compound  symmetry  method  result
CrAlFeO4  C2/c, No. 15  HSE06 hybrid DFT  calculated energy gap 2.84 eV
Ir3RhCo4  C2/m, No. 12  r2SCAN+SOC  magnetic anisotropy constant K 4.64 MJ/m³; magnetic anisotropy ΔE 0.73 meV per magnetic atom
ZnSr2P2  Cmc2_1, No. 36  r2SCAN+rVV10  shear modulus G 29.5 GPa; elastic modulus 74.4 GPa; lateral contraction ratio ν 0.26; ρ 4.02 g cm⁻³; bulk modulus B 51.2 GPa; universal elastic anisotropy index 1.1
Cs2TeBr  Cmcm, No. 63  HSE06 hybrid DFT  calculated Eg (with SOC) 0.00 eV
Ca3MgSe4  P4/mmm  r2SCAN+rVV10  shear modulus G 38.3 GPa; elastic modulus 93.7 GPa; lateral contraction ratio ν 0.22; ρ 3.90 g cm⁻³; bulk modulus B 56.1 GPa; universal elastic anisotropy index 0.26
marcasite sodium hyperoxide  -  r2SCAN meta-GGA  average electron effective mass 17.00 m_0
Sr4Se3  R-3m, No. 166  r2SCAN+rVV10  elastic constant C11 62.7 GPa; elastic constant C12 21.0 GPa; elastic constant C13 20.2 GPa; elastic constant C33 65.7 GPa; elastic constant C44 16.4 GPa; elastic constant C14 -0.4 GPa
WMn2Se4  P1, No. 1  r2SCAN meta-GGA  volume 21.9 Å^3/atom
Mn5TiP6O24  P1, No. 1  HSE06 hybrid DFT  calculated smallest direct band-gap energy Eg,dir 1.99 eV
Au6HfSc  Pmm2, No. 25  r2SCAN meta-GGA  CIELAB lightness L* 76; CIELAB red-green coordinate a* -1; colour coordinate b* 8; C*ab 8
ZnRh2YCa  Imm2, No. 44  r2SCAN meta-GGA  C_abs/V of a small sphere in water (400–700 nm) 17 μm²/μm³; C_abs/V of a small sphere in water (700–1350 nm) 6.1 μm²/μm³
hexagonal dysprosium trihydroxide  P6_3/m, No. 176  r2SCAN meta-GGA  valence-band hole effective mass within the ab plane 2.3 m_0; mh* (∥ c) 0.66 m_0